Simulation summary

GaN(0001) having three Ga–OH and one Ga–H2O per four top-layer Ga atoms, with 8.6 Ga–OH per nm² then converted to Ga–F, 1.05 nm² supercell by r²SCAN+rVV10 (remark: the polar slab has an unscreened field; the starting surface has a lower form) -> Q_Bader (mean) of added F bound to 1 Ga -0.74 e, average F-Ga distance for added F with 1 bonded Ga neighbors 1.780 Å
otherwise bare NiSi(010) slab (Pnma, with b the smallest lattice parameter) carrying 3.5 I adatoms per nm², 1.13 nm² supercell by r²SCAN+rVV10 (remark: a rebuilt layer, which a real surface needn't reach; the starting surface has a lower form) -> mean Bader charge (added I bonded to 1 Ni and 1 Si) -0.39 e, mean I-Ni bond length (added I bonded to 1 Ni and 1 Si) 2.781 Å, mean I-Si bond length (added I bonded to 1 Ni and 1 Si) 2.648 Å
hydroxylated anatase TiO2(001) with 4.7 terminal OH/nm² after adsorption of 0.8 HCl/nm², 1.28 nm² supercell by r²SCAN+rVV10 (remark: a rebuilt layer, which a real surface needn't reach) -> Q_Bader (mean) of added H bound to 1 O 0.60 e, average H-O distance for added H with 1 bonded O neighbors 0.966 Å
Mo(100) slab, initially bare, with F surface coverage of 20.2 atoms per square nanometre, 0.79 nm² supercell by r²SCAN+rVV10 (remark: a rebuilt layer, which a real surface needn't reach; r2SCAN+rVV10's magnetism here may be an artefact) -> Q_Bader (mean) of added F bound to 2 Mo -0.66 e, average F-Mo distance for added F with 2 bonded Mo neighbors 2.075 Å
initially bare AlN(10-10), after replacing 2.2 N per nm² by 3 Br each, 0.93 nm² cell by r²SCAN+rVV10 -> Q_Bader (mean) of added Br bound to 2 Al -0.82 e, average Br-Al distance for added Br with 2 bonded Al neighbors 2.496 Å
Si(110) with a full top-site H termination (one H per top Si atom) after adsorbing 1.6 HF per nm², 1.25 nm² supercell by r²SCAN+rVV10 (remark: a rebuilt layer, which a real surface needn't reach) -> Q_Bader (mean) of added H bound to 1 Si -0.66 e, average H-Si distance for added H with 1 bonded Si neighbors 1.483 Å
I-adsorbed RuAl(110) (θ = 1.0 I/nm², initially adsorbate-free surface), 1.00 nm² supercell by r²SCAN+rVV10 (remark: its electronic state is in doubt; r2SCAN+rVV10's magnetism here may be an artefact) -> Q_Bader (mean) of added I bound to 2 Ru -0.30 e, average I-Ru distance for added I with 2 bonded Ru neighbors 2.700 Å
amorphous HfO2 surface with a starting OH density of 6.7 nm⁻², of which 1.7 nm⁻² has been replaced by bromine, 1.20 nm² supercell by r²SCAN+rVV10 (remark: a rebuilt layer, which a real surface needn't reach; one patch of a glass that a learned potential made) -> Q_Bader (mean) of added Br bound to 1 Hf -0.71 e, average Br-Hf distance for added Br with 1 bonded Hf neighbors 2.673 Å
HF/hydroxylated Y2O3(111) (bixbyite, 4.1 HF per nm² adsorbed on a surface with 3.1 bridging OH per nm²), 1.94 nm² supercell by r²SCAN+rVV10 -> mean atoms-in-molecules (AIM) charge on added F attached to 4 Y and sitting more than 0.6 Å below the highest of them -0.84 e, average distance between added F and its bonded Y neighbors (4 in all, at least one more than 0.6 Å above it) 2.355 Å
initially bare ZrO2(-111) (monoclinic phase) + 10.5 HCl/nm² adsorbed, 1.33 nm² supercell by r²SCAN+rVV10 (remark: a rebuilt layer, which a real surface needn't reach) -> Q_Bader (mean) of added H bound to 1 O 0.65 e, average H-O distance for added H with 1 bonded O neighbors 1.004 Å
Cu(111) slab, initially bare, with O surface coverage of 4.6 atoms per square nanometre, 0.66 nm² supercell by r²SCAN+rVV10 -> mean Bader charge on adsorbed O coordinated to 3 Cu at the fcc site -0.98 e, ⟨d(O–Cu)⟩ for added O with 3-fold Cu coordination in an fcc hollow 1.856 Å
initially bare wurtzite ZnO(10-10), after replacing 6.0 O per nm² by 2 F each, 1.34 nm² cell by r²SCAN+rVV10 -> Q_Bader (mean) of added F bound to 2 Zn -0.75 e, average F-Zn distance for added F with 2 bonded Zn neighbors 1.913 Å
initially bare α-Al2O3(0001), after adsorbing 7.3 HCl per nm², 1.37 nm² cell by r²SCAN+rVV10 (remark: a rebuilt layer, which a real surface needn't reach) -> Q_Bader (mean) of added Cl bound to 1 Al -0.82 e, average Cl-Al distance for added Cl with 1 bonded Al neighbors 2.094 Å
fluorinated β-Ga2O3(010) (rearranged, terminal + bridging F) with 1.5 HF/nm² adsorbed, 1.37 nm² supercell by r²SCAN+rVV10 (remark: a rebuilt layer, which a real surface needn't reach) -> Q_Bader (mean) of added H bound to 1 O 0.68 e, average H-O distance for added H with 1 bonded O neighbors 0.982 Å
F-adsorbed NiAl(110) (θ = 13.0 F/nm², initially adsorbate-free surface), 0.92 nm² supercell by r²SCAN+rVV10 (remark: a rebuilt layer, which a real surface needn't reach) -> Q_Bader (mean) of added F bound to 2 Al -0.93 e, average F-Al distance for added F with 2 bonded Al neighbors 1.848 Å
originally adsorbate-free (111) facet of bixbyite In2O3 after an uptake of 10.1 HCl per nm², 1.78 nm² supercell by r²SCAN+rVV10 (remark: a rebuilt layer, which a real surface needn't reach) -> Q_Bader (mean) of added Cl bound to 1 In -0.60 e, average Cl-In distance for added Cl with 1 bonded In neighbors 2.381 Å